r²SCAN+rVV10 gives amorphous Zn60In30W10 oxide (remark: a learned potential made the glass) a mean Born charge of In of 3.27 e, a mean Born charge of O of -2.11 e, a mean Born charge of W of 5.84 e and a mean Born charge of Zn of 2.16 e.
r²SCAN+rVV10 gives amorphous B51N41H8 at 2.849 g/cm³ (remark: a learned potential made the glass) a mean Born charge of B of 1.73 e, a mean Born charge of H of -0.02 e and a mean Born charge of N of -2.13 e.
r²SCAN+rVV10 gives amorphous germanium-arsenic-selenium (26 at.% Ge, 38 at.% As and 36 at.% Se) (remark: a learned potential made the glass) a mean Born charge of As of 0.07 e, a mean Born charge of Ge of 2.06 e and a mean Born charge of Se of -1.59 e.
r²SCAN+rVV10 gives amorphous Hf58Sr42 oxynitride with 35% N (remark: a learned potential made the glass) a mean Born charge of Hf of 4.16 e, a mean Born charge of N of -2.90 e, a mean Born charge of O of -2.43 e and a mean Born charge of Sr of 2.54 e.
r²SCAN+rVV10 gives amorphous Bi$_{9.8}$Ti$_{2.4}$Te$_{22.7}$O$_{65}$ (remark: a learned potential made the glass) a mean Born charge of Bi of 4.37 e, a mean Born charge of O of -2.28 e, a mean Born charge of Te of 4.08 e and a mean Born charge of Ti of 5.08 e.
r²SCAN+rVV10 gives amorphous B$_{14.6}$Si$_{13.8}$Al$_{13.3}$O$_{36.2}$N$_{22.2}$ (remark: a learned potential made the glass) a mean Born charge of Al of 2.76 e, a mean Born charge of B of 2.03 e, a mean Born charge of N of -2.05 e, a mean Born charge of O of -1.79 e and a mean Born charge of Si of 3.20 e.
r²SCAN+rVV10 predicts that amorphous Zr81Ba19 oxide (remark: a learned potential made the glass) has a mean Born charge of Ba of 2.86 e, a mean Born charge of O of -2.54 e and a mean Born charge of Zr of 5.00 e.
r²SCAN+rVV10 predicts that amorphous Lu$_{2}$O$_{3}$ (remark: a learned potential made the glass) has a mean Born charge of Lu of 3.56 e and a mean Born charge of O of -2.37 e.
r²SCAN+rVV10 gives amorphous Pb$_{17.4}$Bi$_{15.2}$Ga$_{10.9}$O$_{56.5}$ (remark: a learned potential made the glass) a mean Born charge of Bi of 3.69 e, a mean Born charge of Ga of 2.97 e, a mean Born charge of O of -2.42 e and a mean Born charge of Pb of 2.81 e.
r²SCAN+rVV10 gives amorphous Si$_{29.6}$Al$_{7.9}$O$_{45.7}$N$_{16.9}$ (remark: a learned potential made the glass) a mean Born charge of Al of 2.69 e, a mean Born charge of N of -2.09 e, a mean Born charge of O of -1.75 e and a mean Born charge of Si of 3.17 e.
r²SCAN+rVV10 predicts that amorphous Ti36Ge31Hf26La7 oxide (remark: a learned potential made the glass) has a mean Born charge of Ge of 3.81 e, a mean Born charge of Hf of 5.11 e, a mean Born charge of La of 4.40 e, a mean Born charge of O of -2.29 e and a mean Born charge of Ti of 4.68 e.
r²SCAN+rVV10 gives amorphous Zr50Hf25Y25 oxide (remark: a learned potential made the glass) a mean Born charge of Hf of 4.94 e, a mean Born charge of O of -2.53 e, a mean Born charge of Y of 3.90 e and a mean Born charge of Zr of 5.05 e.
r²SCAN+rVV10 gives amorphous germanium-selenium-sulfur (8 at.% Ge, 9 at.% Se and 83 at.% S) (remark: a learned potential made the glass) a mean Born charge of Ge of 2.36 e, a mean Born charge of S of -0.25 e and a mean Born charge of Se of 0.16 e.
r²SCAN+rVV10 predicts that amorphous Ge32As13Se55 (remark: a learned potential made the glass) has a mean Born charge of As of 0.75 e, a mean Born charge of Ge of 2.21 e and a mean Born charge of Se of -1.41 e.
r²SCAN+rVV10 gives amorphous Al2O3–Ta2O5–ZrO2–SiO2 (32.5 mol% Al2O3, 30.1 mol% Ta2O5, 29.3 mol% ZrO2, 8.1 mol% SiO2) (remark: a learned potential made the glass) a mean Born charge of Al of 3.08 e, a mean Born charge of O of -2.20 e, a mean Born charge of Si of 3.63 e, a mean Born charge of Ta of 5.54 e and a mean Born charge of Zr of 5.00 e.
r²SCAN+rVV10 predicts that amorphous Si$_{29.1}$Al$_{7.7}$O$_{49.9}$N$_{13.3}$ (remark: a learned potential made the glass) has a mean Born charge of Al of 2.72 e, a mean Born charge of N of -2.06 e, a mean Born charge of O of -1.75 e and a mean Born charge of Si of 3.22 e.